| Formula | Symmetry | System | Functional | Remark | Result |
|---|---|---|---|---|---|
| silicon (Si) | - | N-Pt pair (N_Si–Pt_Si), minimum-energy configuration at every charge state | hybrid DFT (HSE06) | - | Ω_rel for q = +1 with EF at the valence-band maximum -28.1 Å^3; V_rel (q = +1, EF = CBM) -30.9 Å^3; sensitivity of the defect formation energy to biaxial tensile strain in the (001) plane, charge state +1, electron chemical potential at the VBM 216 meV/%; strain derivative of the defect formation energy for uniaxial stress along [110] (tensile strain positive), charge state +1, EF at the VBM, minimum over defect orientations 21 meV/%; upper limit over orientations of the formation energy vs. tensile strain slope, uniaxial stress along [110], charge +1, Fermi energy at the valence band edge 181 meV/% |
| quartz (silica) | P3_221 | Hf-N pair (Hf_Si–N_O), minimum-energy configuration at every charge state | DFT (r2SCAN) | depends on the cell's size; not checked against measurements | Ω_rel for q = +2 with EF at the valence-band maximum 2.4 Å^3; V_rel (q = +2, EF = CBM) 32.3 Å^3 |
| Mo3Si | Pm-3n | C trapped at a vacancy of Mo, C next to 1 Si and 5 Mo | DFT (r2SCAN) | rough, from a coarse k-mesh | Ω_rel -5.5 Å^3 |
| cubic boron arsenide | - | Be-C pair (Be_B–C_As), minimum-energy configuration at every charge state | hybrid DFT (HSE06) | the pair may not be bound; not checked against measurements | Ω_rel for q = -2 with EF at the valence-band maximum -10.7 Å^3; V_rel (q = -2, EF = CBM) -8.6 Å^3; sensitivity of the defect formation energy to biaxial tensile strain in the (001) plane, charge state -2, electron chemical potential at the VBM 149 meV/%; strain derivative of the defect formation energy for uniaxial stress along [110] (tensile strain positive), charge state -2, EF at the VBM, minimum over defect orientations 62 meV/%; upper limit over orientations of the formation energy vs. tensile strain slope, uniaxial stress along [110], charge -2, Fermi energy at the valence band edge 84 meV/% |
| rock-salt tantalum carbide | - | S at the Ta position (S_Ta) | RPBE | not checked against measurements | Ω_rel 0.0 Å^3; rate of change of formation energy with (001) in-plane biaxial tensile strain -1 meV/%; strain coefficient of the formation energy for uniaxial stress along [100], tension positive 0 meV/% |
| bixbyite indium(III) oxide | - | Zn-Zr pair (Zn_In–Zr_In), minimum-energy configuration at every charge state | hybrid DFT (HSE06) | not checked against measurements | relaxation volume ΔV_rel of the 0 charge state -4.6 Å^3; (dE_f/dε_∥)_min over orientations, (001) biaxial strain, tension positive, q = 0 42 meV/%; max. slope of formation energy vs. (001) biaxial tensile strain across orientational variants of the defect, charge 0 61 meV/%; dE_f/dε for uniaxial stress ∥ [110] (ε > 0 in tension, q = 0, min. over orientations) 13 meV/%; dE_f/dε for uniaxial stress ∥ [110] (ε > 0 in tension, q = 0, max. over orientations) 29 meV/% |
| 4H-silicon carbide | - | P at the C position complexed with vanadium at the Si position, minimum-energy configuration at every charge state | DD-r²SCAN | not checked against measurements | Ω_rel for q = +2 with EF at the valence-band maximum 11.6 Å^3; V_rel (q = +2, EF = CBM) 12.6 Å^3; sensitivity of the defect formation energy to biaxial tensile strain in the (001) plane, charge state +2, electron chemical potential at the VBM -517 meV/%; ∂E_form/∂ε for [100] uniaxial loading with free lateral relaxation, tensile strain positive, charge +2, Fermi energy at the VBM -206 meV/% |
| wurtzite ZnO | P63mc | Pb on Zn's site, in its lowest form at each charge | hybrid DFT (HSE06) | not checked against measurements | Ω_rel for q = +1 with EF at the valence-band maximum 13.9 Å^3; V_rel (q = +1, EF = CBM) 16.5 Å^3; sensitivity of the defect formation energy to biaxial tensile strain in the (001) plane, charge state +1, electron chemical potential at the VBM -148 meV/%; ∂E_form/∂ε for [100] uniaxial loading with free lateral relaxation, tensile strain positive, charge +1, Fermi energy at the VBM -42 meV/% |
| gallium arsenide (GaAs) | - | Au at the Ga position (Au_Ga), minimum-energy configuration at every charge state | hybrid DFT (HSE06) | the spin is unsure | relaxation volume ΔV_rel of the 0 charge state 4.0 Å^3; (dE_f/dε_∥)_min over orientations, (001) biaxial strain, tension positive, q = 0 -56 meV/%; max. slope of formation energy vs. (001) biaxial tensile strain across orientational variants of the defect, charge 0 -3 meV/%; dE_f/dε for uniaxial stress ∥ [110] (ε > 0 in tension, q = 0, min. over orientations) -65 meV/%; dE_f/dε for uniaxial stress ∥ [110] (ε > 0 in tension, q = 0, max. over orientations) 10 meV/% |
| wurtzite AlN | P63mc | Ga on Al's site next to S on N's site, in its lowest form at each charge | DFT (r2SCAN) | not checked against measurements | Ω_rel for q = +1 with EF at the valence-band maximum 14.0 Å^3; V_rel (q = +1, EF = CBM) 20.8 Å^3; sensitivity of the defect formation energy to biaxial tensile strain in the (001) plane, charge state +1, electron chemical potential at the VBM -168 meV/%; strain derivative of the defect formation energy for uniaxial stress along [100] (tensile strain positive), charge state +1, EF at the VBM, minimum over defect orientations -64 meV/%; upper limit over orientations of the formation energy vs. tensile strain slope, uniaxial stress along [100], charge +1, Fermi energy at the valence band edge -58 meV/% |
| rutile germania | - | S-vacancy pair (S_O–V_O), in the energetically most favorable arrangement on its migration route | DFT (PBEsol) | a rival form or path lies close; not checked against measurements | relaxation volume ΔV_rel of the 0 charge state 8.9 Å^3 |
| Pt | Fm-3m | interstitial P, most stable site, P next to 6 Pt | DFT (r2SCAN) | run without spin, though r2SCAN would give the crystal moments; rough, from a coarse k-mesh | Ω_rel 20.5 Å^3 |
| monoclinic zirconium dioxide | P2_1/c | Ca-Ge pair (Ca_Zr–Ge_Zr), minimum-energy configuration at every charge state | DD-r²SCAN | not checked against measurements | Ω_rel for q = -2 with EF at the valence-band maximum 6.5 Å^3; V_rel (q = -2, EF = CBM) 5.9 Å^3; sensitivity of the defect formation energy to biaxial tensile strain in the (001) plane, charge state -2, electron chemical potential at the VBM -14 meV/%; ∂E_form/∂ε for [100] uniaxial loading with free lateral relaxation, tensile strain positive, charge -2, Fermi energy at the VBM -119 meV/% |
| zinc-blende InP | F-43m | Cd on In's site next to P on In's site, in its lowest form at each charge | DD-r²SCAN | - | relaxation volume ΔV_rel of the 0 charge state -11.4 Å^3; (dE_f/dε_∥)_min over orientations, (001) biaxial strain, tension positive, q = 0 38 meV/%; max. slope of formation energy vs. (001) biaxial tensile strain across orientational variants of the defect, charge 0 53 meV/%; dE_f/dε for uniaxial stress ∥ [110] (ε > 0 in tension, q = 0, min. over orientations) -9 meV/%; dE_f/dε for uniaxial stress ∥ [110] (ε > 0 in tension, q = 0, max. over orientations) 56 meV/% |
| Pt2Al3 | P-3m1 | O at a vacancy of Pt near Pt on Al's site, replacing one 1a Al atom | DFT (r2SCAN) | - | relaxation volume V_rel calculated with a supercell of 180 lattice sites -0.4 Å^3; shortest defect–Al distance 1.78 angstrom; Bader charge of the O defect atom -1.80 e |
| alpha-Al2O3 | R-3c | Hf on Al's site next to Mg on Al's site, in its lowest form at each charge | hybrid DFT (HSE06) | not checked against measurements | Ω_rel for q = +1 with EF at the valence-band maximum 15.3 Å^3; V_rel (q = +1, EF = CBM) 23.5 Å^3 |